formula & case & functional & remark & NQCC C_Q for ¹⁷O [MHz] \\
\hline
low-density non-crystalline InGaZnO4 (mass density 5.53 g/cm³) & O atom (bonded to 1 In, 1 Ga and 2 Zn; 3.47 Å from the defect) at interstitial H (charge +1; as a hydroxyl; nearest metals Zn at 2.4 Å, Zn at 2.5 Å, Zn at 2.7 Å, In at 3.1 Å and Ga at 3.4 Å) & HSE06 on r2SCAN geometries & such values missed their lab check; a learned potential made the glass; includes a lasting rearrangement of the glass & -3.50 \\